{"compound": "Si₀.₅Ge₀.₅(100)-2×1 with one H saturating the dangling bond of each dimer atom", "system": "etch step (*Ge)(*Si)(*SiH)Ge(OH) + H2O(g) → (*Si)(*SiH)Ge(OH)2 + *GeH (H2O breaking the Ge-Ge back bond), Ge site, starting neighbours O 1.81 Å, Si 2.40 Å, Si 2.47 Å, Ge 2.45 Å, the 2.45 Å bond breaks, 1.22 nm² surface cell", "method": "HSE06-D3(BJ)//r2SCAN+rVV10", "remark": "its k-points omit Γ, so the gap may be too wide; one random arrangement of the alloy", "calculated gap of the thin slab with its surface states (before the step) [eV]": 2.04, "highest occupied level of the slab (before the step, relative to vacuum) [eV]": -5.28, "lowest unoccupied level of the slab (before the step, relative to vacuum) [eV]": -3.24, "calculated gap of the thin slab with its surface states (at the transition state) [eV]": 1.92, "calculated gap of the thin slab with its surface states (with the products adsorbed) [eV]": 2.17}
{"compound": "otherwise clean GaP(001) with the 2×4 mixed-dimer reconstruction", "system": "reaction C2H5* + H* → C2H6(g) (recombinative desorption) at the two atoms of one dimer (Ga-C2H5 and P-H), lateral cell size 2.36 nm²", "method": "HSE06-D3(BJ)//r2SCAN+rVV10", "remark": "its k-points omit Γ, so the gap may be too wide; the surface rearranged as it relaxed", "calculated gap of the thin slab with its surface states (before the step) [eV]": 1.92, "highest occupied level of the slab (before the step, relative to vacuum) [eV]": -4.97, "lowest unoccupied level of the slab (before the step, relative to vacuum) [eV]": -3.05, "calculated gap of the thin slab with its surface states (at the transition state) [eV]": 1.96, "calculated gap of the thin slab with its surface states (after the step, with any gaseous product gone) [eV]": 1.93, "highest occupied level of the slab (after the step, with any gaseous product gone, relative to vacuum) [eV]": -5.05}
{"compound": "otherwise H-covered Si(001)-2×1", "system": "reaction GeCl3* + H* → GeCl2* + HCl(g) (elimination from an adsorbed fragment; the group's Cl leaves with the other site's H) at the two atoms of one dimer (Si-GeCl3 and Si-H), 2.36 nm² cell", "method": "HSE06-D3(BJ)//r2SCAN+rVV10", "remark": "its k-points omit Γ, so the gap may be too wide; the path's product lies well above the lowest", "calculated gap of the thin slab with its surface states (after the step, with any gaseous product gone) [eV]": 1.10, "highest occupied level of the slab (after the step, with any gaseous product gone, relative to vacuum) [eV]": -5.32, "lowest unoccupied level of the slab (after the step, with any gaseous product gone, relative to vacuum) [eV]": -4.22}
{"compound": "α-cristobalite SiO₂(101) with a surface fluorine density of 4.9 nm⁻²", "system": "etch step (*O)3SiF + H(g) → (*O)2SiF• + *OH (H• breaking the Si-O back bond, from the O side), 1.63 nm² slab model", "method": "HSE06-D3(BJ)//r2SCAN+rVV10", "calculated gap of the thin slab with its surface states (before the step) [eV]": 8.23, "highest occupied level of the slab (before the step, relative to vacuum) [eV]": -10.30, "lowest unoccupied level of the slab (before the step, relative to vacuum) [eV]": -2.07, "calculated gap of the thin slab with its surface states (at the transition state) [eV]": 3.17, "calculated gap of the thin slab with its surface states (with the products adsorbed) [eV]": 3.44}
{"compound": "hydroxylated α-Al₂O₃(0001) (15.3 bridging OH nm⁻²)", "system": "reaction OH* + H2O2 → OOH* + H2O (surface group's replacement), lateral cell size 1.37 nm²", "method": "HSE06-D3(BJ)//r2SCAN+rVV10", "remark": "the product isn't quite the equation's", "calculated gap of the thin slab with its surface states (after the step, with any gaseous product gone) [eV]": 5.23, "highest occupied level of the slab (after the step, with any gaseous product gone, relative to vacuum) [eV]": -6.19, "lowest unoccupied level of the slab (after the step, with any gaseous product gone, relative to vacuum) [eV]": -0.97}
{"compound": "F/NH-terminated β-Si₃N₄(0001) (6.0 F/nm², 6.0 NH/nm²)", "system": "etch step (*N)2SiF2 + H2O(g) → (*N)SiF2(OH) + *NH (H2O breaking the Si-N back bond; once the site has reacted with 1 HF; the site also has a dative bond to *NH2), 1.50 nm² slab model", "method": "HSE06-D3(BJ)//r2SCAN+rVV10", "remark": "one edge is a state of the slab's back; other bonds change too", "calculated gap of the thin slab with its surface states (with the products adsorbed) [eV]": 5.03}
{"compound": "bare AlAs (110) surface", "system": "reaction Te(C2H5)2(g) → TeC2H5* + C2H5* (dissociative adsorption; TeC2H5 goes to the As atom and C2H5 to the Al atom) at two bonded surface atoms (bare Al and bare As), lateral cell size 1.36 nm²", "method": "r2SCAN+rVV10", "remark": "its k-points omit Γ, so the gap may be too wide", "calculated gap of the thin slab with its surface states (before the step) [eV]": 1.85, "calculated gap of the thin slab with its surface states (at the transition state) [eV]": 0.56, "calculated gap of the thin slab with its surface states (with the products adsorbed) [eV]": 1.85}
{"compound": "4H-SiC(0001):H (1 H per top Si)", "system": "etch step (*C)3Si• + BCl3(g) → (*C)3SiCl + BCl2(g) (the dangling bond taking Cl from BCl3), 0.98 nm² slab model", "method": "HSE06-D3(BJ)//r2SCAN+rVV10", "remark": "on the hexagonally stacked one of this polytype's two terraces", "calculated gap of the thin slab with its surface states (before the step) [eV]": 2.21, "highest occupied level of the slab (before the step, relative to vacuum) [eV]": -5.63, "lowest unoccupied level of the slab (before the step, relative to vacuum) [eV]": -3.42, "calculated gap of the thin slab with its surface states (at the transition state) [eV]": 1.08, "calculated gap of the thin slab with its surface states (after the step, with any gaseous product gone) [eV]": 3.42, "highest occupied level of the slab (after the step, with any gaseous product gone, relative to vacuum) [eV]": -6.67}
{"compound": "bare (101̄0)-oriented GaN substrate", "system": "etch step *GaCl2 + Cl2(g) → *GaCl2-Cl + Cl (on 1 N), where Cl is shared with Ga (Cl2 splitting its Cl-Cl bond; once the site has reacted with 2 Cl2), 0.99 nm² slab model", "method": "HSE06-D3(BJ)//r2SCAN+rVV10", "remark": "the reference surface relaxed to a lower form; the saddle covers only a later part of the step; the site starts with other ligands than the equation's", "calculated gap of the thin slab with its surface states (at the transition state) [eV]": 2.27}
{"compound": "bare (110)-oriented InP substrate", "system": "etch step HCl(g) → Cl (on 1 In) + H (on 1 P) (HCl splitting its H-Cl bond, starting over In and P), 1.47 nm² slab model", "method": "HSE06-D3(BJ)//r2SCAN+rVV10", "remark": "its k-points omit Γ, so the gap may be too wide", "calculated gap of the thin slab with its surface states (before the step) [eV]": 2.24, "highest occupied level of the slab (before the step, relative to vacuum) [eV]": -5.86, "lowest unoccupied level of the slab (before the step, relative to vacuum) [eV]": -3.61, "calculated gap of the thin slab with its surface states (with the products adsorbed) [eV]": 2.24}
{"compound": "hydroxylated monoclinic HfO₂ (1̄11) with terminal and bridging OH densities of 2.3 and 2.3 nm⁻² respectively", "system": "reaction O-AlEt2* + H2O → O-AlEt(OH)* + C2H6 (co-reactant's ligand exchange; following O-H* + AlEt3 → O-AlEt2* + C2H6; the grafted Al is bonded to one O and one OH of the surface), lateral cell size 1.31 nm²", "method": "r2SCAN+rVV10", "calculated gap of the thin slab with its surface states (before the step) [eV]": 3.77, "calculated gap of the thin slab with its surface states (at the transition state) [eV]": 4.29, "calculated gap of the thin slab with its surface states (after the step, with any gaseous product gone) [eV]": 4.40}
{"compound": "bare (111)-oriented Cu₂O substrate", "system": "etch step CF4(g) → CF3 (near the surface, with no covalent bond to it) + F (on 1 Cu), with the surface's Cu-Cu and Cu-Cu formed (CF4 breaking its C-F bond), 1.24 nm² slab model", "method": "HSE06-D3(BJ)//r2SCAN+rVV10", "remark": "its electronic state is in doubt; the surface is metastable, as it has a lower form", "calculated gap of the thin slab with its surface states (at the transition state) [eV]": 0.65, "calculated gap of the thin slab with its surface states (with the products adsorbed) [eV]": 0.66}
{"compound": "bare (110)-oriented GaSb substrate", "system": "etch step *SbH + HF(g) → F (on 1 Ga) + *SbH-H (HF splitting its H-F bond; once the site has reacted with 1 HF), 1.58 nm² slab model", "method": "HSE06-D3(BJ)//r2SCAN+rVV10", "remark": "its k-points omit Γ, so the gap may be too wide", "calculated gap of the thin slab with its surface states (before the step) [eV]": 1.66, "highest occupied level of the slab (before the step, relative to vacuum) [eV]": -5.46, "lowest unoccupied level of the slab (before the step, relative to vacuum) [eV]": -3.79, "calculated gap of the thin slab with its surface states (at the transition state) [eV]": 1.54, "calculated gap of the thin slab with its surface states (with the products adsorbed) [eV]": 1.53}
{"compound": "fluorinated monoclinic ZrO2(001), with 7.5 bridging F per nm²", "system": "etch step HCl(g) → Cl (on 1 Zr) + H (on 1 O) (HCl splitting its H-Cl bond, starting over Zr and O), 1.07 nm² slab model", "method": "r2SCAN+rVV10", "calculated gap of the thin slab with its surface states (before the step) [eV]": 4.43, "calculated gap of the thin slab with its surface states (with the products adsorbed) [eV]": 3.84}
{"compound": "AlN(0001) with 3/4 ML F, relative to top-layer Al", "system": "etch step *AlF + *N + HF(g) + HF(g) → *AlF-F + *N-H + HF(g) (HF splitting its H-F bond over AlF and N, with a second HF as the proton's relay), site with one N having initial d(N–Al) = 1.91, 1.93, 1.94, 1.95 Å, cell area 1.00 nm²", "method": "HSE06-D3(BJ)//r2SCAN+rVV10", "remark": "one edge is a state of the slab's back; the polar slab has an unscreened field", "calculated gap of the thin slab with its surface states (before the step) [eV]": 3.95, "highest occupied level of the slab (before the step, relative to vacuum) [eV]": -9.03, "lowest unoccupied level of the slab (before the step, relative to vacuum) [eV]": -5.08}